First-principles data

GGA-PBE predicts that the (11-20) surface of InGaAlN3 (P3m1) (6.6 Å film) has a conduction band minimum below the vacuum level of 4.3 eV.
GGA-PBEsol predicts that a neutral As vacancy in CuAu-type InGaAs₂ (32-atom supercell, referenced to the pure elements) (remark: doubtful) has a formation energy E_f of 2.6 eV.
GGA-PBE predicts that a neutral Si vacancy in monoclinic ScInSi₂O₇ (C2) (simulation box of 33 atoms) has a calculated largest gap near EF of 2.899 eV and a calculated highest occupied to lowest unoccupied eigenvalue gap of 0.051 eV.
PBE+D3(BJ) predicts that a nanosheet of monoclinic Ta₂S₅ (C2/m) (1L nanosheet) has an ionization potential (IP) of 5.9 eV.